Calculated properties

baddeleyite (ZrO<sub>2</sub>), pair made of substitutional Ta on the Zr site and a native O interstitial by HSE06 (remark: Ta_Zr–O_i(+1) is lower with its parts further apart) => E<sub>bind</sub> (energy released on pairing) for (Ta<sub>Zr</sub>-O<sub>i</sub>)<sup>+</sup> from Ta<sub>Zr</sub><sup>+</sup> + O<sub>i</sub><sup>0</sup> -0.23 eV